crystal, system, theory, remark, result
low-density a-InGaZnO4 model with ρ = 5.24 g·cm⁻³, "O atom (bonded to 2 In and 1 Zn; 1.68 Å from the defect) at interstitial H (charge +1; as a hydroxyl; nearest metals Ga at 2.5 Å, Zn at 2.5 Å, Zn at 2.9 Å, In at 3.1 Å and In at 3.4 Å)", DFT-r2SCAN, such values missed their lab check; a learned potential made the glass, ¹⁷O quadrupolar coupling constant C_Q 1.63 MHz; quadrupolar asymmetry parameter η_Q 0.64
amorphous indium gallium zinc oxide with an atomic ratio of In:Ga:Zn = 3:1:1, "O atom (bonded to 1 In and 3 Zn; 2.67 Å from the defect) at an O vacancy (charge +2; the missing O was bonded to 1 In and 3 Zn; nearest metals Zn at 2.2 Å, Zn at 2.6 Å, In at 2.7 Å, Zn at 2.7 Å and Zn at 3.3 Å)", DFT-r2SCAN, such values missed their lab check; a learned potential made the glass, ¹⁷O quadrupolar coupling constant C_Q 2.09 MHz; quadrupolar asymmetry parameter η_Q 0.37
amorphous indium gallium zinc oxide with an atomic ratio of In:Ga:Zn = 2:1:1, "O atom (bonded to 3 In and 1 Zn; 3.80 Å from the defect) at interstitial H (charge -1; as H on metal; nearest metals Zn at 1.7 Å, In at 2.0 Å, Ga at 2.7 Å, In at 3.2 Å and In at 3.3 Å)", HSE06 on r2SCAN geometries, such values missed their lab check; a learned potential made the glass; usually not the lowest form at this charge, ¹⁷O quadrupolar coupling constant C_Q -2.50 MHz
amorphous In-Ga-Zn oxide (In:Ga:Zn = 3:1:2), "O atom (bonded to 1 In, 1 Ga and 2 Zn; 3.19 Å from the defect) at an O vacancy holding one H (charge +1; as H on metal; the missing O was bonded to 1 In, 1 Ga and 2 Zn; nearest metals Zn at 2.0 Å, Zn at 2.0 Å, In at 2.5 Å, Ga at 2.9 Å and Ga at 3.2 Å)", HSE06 on r2SCAN geometries, such values missed their lab check; a learned potential made the glass, ¹⁷O quadrupolar coupling constant C_Q -2.79 MHz
amorphous indium gallium zinc oxide with an atomic ratio of In:Ga:Zn = 1:1:2, "O atom (bonded to 2 In and 2 Zn; 2.55 Å from the defect) at an O vacancy holding one H (charge -1; as H on metal; the missing O was bonded to 3 In and 1 Zn; nearest metals Zn at 1.9 Å, In at 2.2 Å, In at 2.6 Å, In at 3.1 Å and Zn at 3.7 Å)", DFT-r2SCAN, "such values missed their lab check; a learned potential made the glass; metals trap two of the electrons, and in HSE06 such forms are almost never as stable as charge +1; includes a lasting rearrangement of the glass", ¹⁷O quadrupolar coupling constant C_Q 1.74 MHz; quadrupolar asymmetry parameter η_Q 0.60
amorphous In-Ga-Zn oxide (In:Ga:Zn = 4:1:1), "O atom (bonded to 2 In and 1 Ga; to 3 In and 1 Ga without the defect; 3.19 Å from the defect) at interstitial H (charge -1; as H on metal; nearest metals In at 1.8 Å, In at 2.5 Å, In at 2.9 Å, Zn at 3.3 Å and Zn at 3.5 Å)", LAK on r2SCAN geometries, such values missed their lab check; a learned potential made the glass; usually not the lowest form at this charge; includes a lasting rearrangement of the glass, ¹⁷O quadrupolar coupling constant C_Q 3.39 MHz
amorphous In-Zn-O with In:Zn = 5:1, "O atom (bonded to 3 In; 3.01 Å from the defect) at interstitial H (charge -1; as a hydroxyl; nearest metals In at 2.6 Å, In at 2.7 Å, In at 2.8 Å, In at 2.9 Å and In at 2.9 Å)", LAK on r2SCAN geometries, "such values missed their lab check; a learned potential made the glass; it may ionize in a larger cell; metals trap two of the electrons, and in HSE06 such forms are almost never as stable as charge +1; includes a lasting rearrangement of the glass", ¹⁷O quadrupolar coupling constant C_Q 4.69 MHz